Calculated properties

crystal; system; method; remark; log10 of the rate per molecule in s⁻¹ under 100 Pa of the co-reactant (200 °C); log10 of the rate per molecule in s⁻¹ under 100 Pa of the co-reactant (300 °C); log10 of the rate per molecule in s⁻¹ under 100 Pa of the co-reactant (400 °C)
gas-phase reaction P(OMe)3 + H2O → P(OH)(OMe)2 + MeOH; -; transition-state theory on PBE0-D3(BJ); "not checked against measurements; the barrier from the reactants' complex may be much higher"; -15.0; -12.0; -9.9
gas-phase reaction MoCp(allyl)(CO)2 + H2 → MoCpH(CO)2 + propene; -; transition-state theory on ωB97M-V//PBE0-D3(BJ); "not checked against measurements; oxidative addition wasn't searched"; -19.3; -15.2; -12.3
gas-phase reaction SnBr4 + NH3 → SnBr3(NH2) + HBr; -; transition-state theory on ωB97M(2)//PBE0-D3(BJ); "not checked against measurements; the saddle lies below the separated products; the barrier from the reactants' complex may be much higher"; -5.1; -3.6; -2.5
gas-phase reaction MoEt6 + NH3 → MoEt5(NH2) + C2H6; -; transition-state theory on r2SCAN-D4//PBE0-D3(BJ); "not checked against measurements; the barrier from the reactants' complex may be much higher"; -7.7; -5.9; -4.6
gas-phase reaction TaCl5 + H2 → TaHCl4 + HCl; -; transition-state theory on ωB97M(2)//PBE0-D3(BJ); not checked against measurements; -8.8; -6.5; -4.9
gas-phase reaction Bi(NEt2)3 + H2O → Bi(NEt2)2(OH) + HNEt2; -; transition-state theory on r2SCAN-D4//PBE0-D3(BJ); "not checked against measurements; the reactants first form a complex; the barrier from the reactants' complex may be much higher"; 3.6; 3.4; 3.2
gas-phase reaction Sn(dmamp)2 + H2O → Sn(OH)(dmamp) + Hdmamp; dmamp: 1-dimethylamino-2-methyl-2-propoxo; transition-state theory on PBE0-D3(BJ); "not checked against measurements; the saddle lies below the separated products; the barrier from the reactants' complex may be much higher"; -1.9; -1.2; -0.7
gas-phase reaction AlHMe2 + NH3 → AlMe2(NH2) + H2; -; transition-state theory on ωB97M(2)//PBE0-D3(BJ); "not checked against measurements; the barrier from the reactants' complex may be much higher"; 1.3; 1.5; 1.7
gas-phase reaction SiHMe3 + H2O → SiHMe2(OH) + CH4; -; transition-state theory on ωB97M(2)//PBE0-D3(BJ); "not checked against measurements; the barrier from the reactants' complex may be much higher"; -19.2; -15.3; -12.6
gas-phase reaction MoO2Cl2 + SiH4 → MoO2HCl + SiH3Cl; -; transition-state theory on CCSD(T)//PBE0-D3(BJ); not checked against measurements; -8.9; -6.8; -5.4
the gas-phase reaction Sr(C5Me5)2 + NH3 → Sr(C5Me5)(NH2) + C5Me5H; -; transition-state theory on r2SCAN-D4//PBE0-D3(BJ); "not checked against measurements; the saddle lies below the separated products; the barrier from the reactants' complex may be much higher"; -4.3; -2.0; -1.3
gas-phase reaction SiBr4 + NH3 → SiBr3(NH2) + HBr; -; transition-state theory on ωB97M-V//PBE0-D3(BJ); "not checked against measurements; the barrier from the reactants' complex may be much higher"; -3.7; -2.6; -1.8
the gas-phase reaction Sn(NEtMe)4 + H2O → Sn(NEtMe)3(OH) + HNEtMe; -; transition-state theory on ωB97M-V//PBE0-D3(BJ); "not checked against measurements; the reactants first form a complex; the barrier from the reactants' complex may be much higher"; 1.0; 1.1; 1.2
the gas-phase reaction BiEt3 + H2O → BiEt2(OH) + C2H6; -; transition-state theory on r2SCAN-D4//PBE0-D3(BJ); "not checked against measurements; the barrier from the reactants' complex may be much higher"; -12.3; -9.6; -7.7
gas-phase reaction Si(nPr)(OMe)3 + NH3 → Si(nPr)(NH2)(OMe)2 + MeOH; -; transition-state theory on ωB97M-V//PBE0-D3(BJ); "not checked against measurements; the barrier from the reactants' complex may be much higher"; -12.2; -9.7; -8.0
gas-phase reaction AsEt3 + NH3 → AsEt2(NH2) + C2H6; -; transition-state theory on PBE0-D3(BJ); "not checked against measurements; the barrier from the reactants' complex may be much higher"; -25.0; -20.1; -16.7
gas-phase reaction Ga(OMe)3 + H2O → Ga(OH)(OMe)2 + MeOH; -; transition-state theory on ωB97M-V//PBE0-D3(BJ); "not checked against measurements; the saddle lies below the separated products; the reactants first form a complex; the barrier from the reactants' complex may be much higher"; 6.0; 5.3; 4.9
gas-phase reaction Rh(C5Me5)(CO)2 + H2 → RhH(CO)2 + C5Me5H; -; transition-state theory on CCSD(T)//PBE0-D3(BJ); "not checked against measurements; the saddle lies below the separated products; oxidative addition wasn't searched"; -14.9; -11.6; -9.4
gas-phase reaction In(OMe)3 + NH3 → In(NH2)(OMe)2 + MeOH; -; transition-state theory on r2SCAN-D4//PBE0-D3(BJ); "not checked against measurements; the saddle lies below the separated products; the reactants first form a complex; the barrier from the reactants' complex may be much higher"; 6.5; 6.8; 6.3
gas-phase reaction SiPh(OMe)3 + H2O → SiPh(OH)(OMe)2 + MeOH; -; transition-state theory on ωB97M(2)//PBE0-D3(BJ); "not checked against measurements; the barrier from the reactants' complex may be much higher"; -9.7; -7.8; -6.4
gas-phase reaction Ga(acac)3 + H2O → Ga(OH)(acac)2 + Hacac; acac: acetylacetonato; transition-state theory on ωB97M-V//PBE0-D3(BJ); "not checked against measurements; a lower saddle may have been missed; the barrier from the reactants' complex may be much higher"; -6.7; -5.1; -4.0
gas-phase reaction BiBr3 + H2O → BiBr2(OH) + HBr; -; transition-state theory on PBE0-D3(BJ)//ωB97M-V; "not checked against measurements; the saddle lies below the separated products; the barrier from the reactants' complex may be much higher"; -3.1; -2.0; -1.2
gas-phase reaction HfCp2Me2 + H2O → HfCp2Me(OH) + CH4; -; transition-state theory on r2SCAN-D4//PBE0-D3(BJ); "not checked against measurements; the barrier from the reactants' complex may be much higher"; -1.6; -1.1; -0.7
gas-phase reaction Nb(OtBu)5 + NH3 → Nb(NH2)(OtBu)4 + tBuOH; -; transition-state theory on PBE0-D3(BJ); "not checked against measurements; the saddle lies below the separated products; the barrier from the reactants' complex may be much higher"; -0.6; -0.2; 0.1